Computed values

Compound, Space group, Theory, Result
Y2Ru2Si, C2/c, r2SCAN, field gradient Vzz (Y) 9.69 ×10²¹ V/m²; field gradient's asymmetry (Y) 0.93; field gradient Vzz (Ru) -13.3 ×10²¹ V/m²; field gradient's asymmetry (Ru) 0.53; quadrupole coupling size (Ru) 148 MHz; highest NQR line (Ru) 42.4 MHz
Y5PSe5, C2/m, r²SCAN+rVV10, field gradient Vzz (P) 1.23 ×10²¹ V/m²; field gradient's asymmetry (P) 0.30
BeGeN2, Pna21, r2SCAN, field gradient Vzz (Be) 0.05 ×10²¹ V/m²; field gradient's asymmetry (Be) 0.69; quadrupole coupling size (Be) 0.064 MHz; highest NQR line (Be) 0.034 MHz; field gradient Vzz (Ge) -1.65 ×10²¹ V/m²; field gradient's asymmetry (Ge) 0.44
SrCu2(BO3)2, I-42m, r²SCAN+U, field gradient Vzz (Sr) -0.50 ×10²¹ V/m²; field gradient's asymmetry (Sr) 0.60; quadrupole coupling size (Sr) 3.69 MHz; highest NQR line (Sr) 0.598 MHz; field gradient Vzz (Cu) -8.81 ×10²¹ V/m²; field gradient's asymmetry (Cu) 0.26